NH₂ adsorbed on Si(111) with monolayer CH₃ termination of the top Si atoms (coverage 0.87 per nm², reacted: its N on 2 Si, inserted into a surface bond, and in the surface 1 Si-Si bond opened) was studied in rev-vdW-DF2//r²SCAN+rVV10 (remark: not checked against measurements; electrons probably enter the slab's conduction band, so it's sensitive to the cell and method; other products may be lower), where its reactive adsorption energy from the gas (negative if exothermic) equals -0.82 eV. Within r²SCAN-D4/SMD//B3LYP-D4, the aqueous cleavage of the Si-O bond of SiF3-OB(OH)3⁻ (a cluster model of borosilicate glass) by water (helped by H3PO4) (1 M etchant, 3 more waters treated explicitly, associative channel) (remark: this method missed its lab check) is found to have a Gibbs energy barrier at 25 °C (largest rise from the reactants or any minimum reached first) of 25.5 kJ/mol and a log10 of the Eyring rate per bond in s⁻¹ (25 °C, 1 mol/L of etchant) of 8.3.